When SnLu2At2 [#166] is calculated with r2SCAN+rVV10, the average QTAIM charge of Lu is 1.67 e, the average QTAIM charge of Sn is -2.00 e and the average QTAIM charge of At is -0.67 e. When C7H4N4O3Zn [#14] is calculated with r2SCAN+rVV10, the average QTAIM charge of Zn is 1.33 e, the average QTAIM charge of C is 1.03 e, the average QTAIM charge of O is -1.26 e, the average QTAIM charge of N is -1.32 e and the average QTAIM charge of H is 0.13 e. We ran r2SCAN meta-GGA on Ti2Mn2RhIrGe2 [P-4m2] and found that its average QTAIM charge of Ti is 1.40 e, its average QTAIM charge of Mn is -0.02 e, its average QTAIM charge of Rh is -1.14 e, its average QTAIM charge of Ir is -1.53 e and its average QTAIM charge of Ge is -0.04 e. We ran r2SCAN+rVV10 on the strontium nickel germanide Sr2Ni2Ge [#166] and found that its average QTAIM charge of Sr is 0.85 e, its average QTAIM charge of Ni is -0.61 e and its average QTAIM charge of Ge is -0.48 e. We ran r2SCAN+rVV10 on the Sr-Rh-Bi compound SrRhBi [#11] and found that its average QTAIM charge of Sr is 1.38 e, its average QTAIM charge of Rh is -0.83 e and its average QTAIM charge of Bi is -0.55 e. When ScTh2B6C3 [#191] is calculated with r2SCAN meta-GGA, the average QTAIM charge of Th is 2.10 e, the average QTAIM charge of Sc is 1.63 e, the average QTAIM charge of B is 0.24 e and the average QTAIM charge of C is -2.42 e. When the Ca-Cu-Al compound CaCu2Al2 [#139] is calculated with r2SCAN meta-GGA, the average QTAIM charge of Ca is 1.39 e, the average QTAIM charge of Cu is -1.79 e and the average QTAIM charge of Al is 1.10 e. We ran r2SCAN+U+rVV10 on MnOF3 [#15] and found that its average QTAIM charge of Mn is 2.01 e, its average QTAIM charge of O is 0.01 e and its average QTAIM charge of F is -0.67 e.